First-principles data

Calculations on SrRuO3 [I4/mcm] (+1% biaxial strain in the (110) plane, other dimensions held) with hybrid DFT (HSE06) yield a DOS within ~0.2 eV of EF of 0.134 states/eV per atom, a spin polarization near the Fermi level of -99.98 %, a largest local magnetic moment (spin contribution) of 1.268 Bohr magnetons, a strain energy Es of 0.673 meV per atom and an average in-plane stress (tensile positive) of 4.129 GPa. Experiment gives unstrained SrRuO3 (perovskite, Pnma) an ordered moment of 1.4 μB (for Ru, neutron diffraction).
With DFT (PBEsol), we obtain for CaAg₄P₂ [No. 65] a DOS within ~0.2 eV of EF of 0.246 states/eV per atom, an isotropic shear modulus μ (Hill approximation) of 32.12 GPa, a polycrystalline Young's modulus (Hill) of 86.71 GPa, a Hill-averaged Poisson ratio of 0.350, a polycrystalline longitudinal sound velocity of 4.409 km s⁻¹ and an isotropic aggregate VS of 2.119 km s⁻¹.
With hybrid DFT (HSE06), we obtain for InVSe2 [P-6m2] (+1.5% shear strain between [0001] and [1-100]) a DOS within ~0.2 eV of EF of 0.392 states/eV per atom, a mean Fermi velocity ⟨vF⟩ of 4.612 10⁵ m/s, a strain energy Es of 0.219 meV per atom and a shear stress of 0.217 GPa.
With rVV10, we obtain for Sn₃TeS₂Se₃ [No. 156] (in the unit cell of Pt₃TeS₂Se₃) a DOS within ~0.2 eV of EF of 0.332 states/eV per atom.
With DFT-LDA, we obtain for SrPd2Al3 [P6/mmm] (on the lattice of SrCu2Al3) a DOS within ~0.2 eV of EF of 0.614 states/eV per atom.
Calculations on MoHf₂S₆ [No. 148] with rVV10 yield a DOS within ~0.2 eV of EF of 0.398 states/eV per atom, a spin polarization near the Fermi level of 94.45 %, an isotropic shear modulus μ (Hill approximation) of 25.83 GPa, a polycrystalline Young's modulus (Hill) of 64.04 GPa, a second-order elastic constant C11 of 126.4 GPa and a second-order elastic constant C12 of 26.71 GPa.
Calculations on HfZrS₂Te₂ [No. 164] with rVV10 yield a DOS within ~0.2 eV of EF of 0.345 states/eV per atom, an isotropic shear modulus μ (Hill approximation) of 20.18 GPa, a polycrystalline Young's modulus (Hill) of 49.98 GPa, a second-order elastic constant C11 of 87.06 GPa, a second-order elastic constant C12 of 15.38 GPa and a second-order elastic constant C13 of 12.93 GPa.
With DFT (r2SCAN), we obtain for BaCaAu4Si4 [Cmmm] a DOS within ~0.2 eV of EF of 0.329 states/eV per atom.
Calculations on MnFe₂ZnN [No. 123] (ε_biax = -1% in the (110) plane) with DFT (PBEsol) yield a DOS within ~0.2 eV of EF of 0.788 states/eV per atom, a spin polarization near the Fermi level of -11.19 %, a largest local magnetic moment (spin contribution) of 1.229 Bohr magnetons, a strain energy Es of 2.622 meV per atom and an average in-plane stress (tensile positive) of -4.275 GPa.
With hybrid DFT (HSE06), we obtain for Hf₂ScN [No. 194] (uniaxial [112̄0] strain of +2.4%) a DOS within ~0.2 eV of EF of 0.507 states/eV per atom, a strain energy Es of 7.249 meV per atom and a uniaxial stress (tension positive) of 5.483 GPa.
Calculations on Mn4Al3Si [P4/mmm] (+2.25% biaxial strain in the (001) plane, other dimensions held) with SCAN+rVV10 yield a DOS within ~0.2 eV of EF of 0.662 states/eV per atom, a spin polarization near the Fermi level of -59.26 % and a largest local magnetic moment (spin contribution) of 3.126 Bohr magnetons.
Calculations on LaIrGa₅ [No. 123] (in the unit cell of LaCoGa₅) with GAM yield a DOS within ~0.2 eV of EF of 0.324 states/eV per atom.
Calculations on WMo₃ [No. 65] with rev-vdW-DF2 yield a DOS within ~0.2 eV of EF of 0.611 states/eV per atom and a mean Fermi velocity ⟨vF⟩ of 7.029 10⁵ m/s.
With rev-vdW-DF2, we obtain for 2H-TaSe2 [P63/mmc] (-1.6% uniaxial strain along [1-100]) a DOS within ~0.2 eV of EF of 0.828 states/eV per atom, a strain energy Es of 2.384 meV per atom and a uniaxial stress (tension positive) of -2.148 GPa.
Calculations on hexagonal zirconium(II) oxide (uniaxial [11̄00] strain of +0.8%) with DFT (PBEsol) yield a DOS within ~0.2 eV of EF of 0.058 states/eV per atom, a strain energy Es of 0.776 meV per atom and a uniaxial stress (tension positive) of 2.250 GPa.
With DFT (PBEsol), we obtain for NbPd2 [Immm] (-1% biaxial strain in the (100) plane) a DOS within ~0.2 eV of EF of 0.610 states/eV per atom, a mean Fermi velocity ⟨vF⟩ of 5.409 10⁵ m/s, a strain energy Es of 3.736 meV per atom and an average in-plane stress (tensile positive) of -3.751 GPa.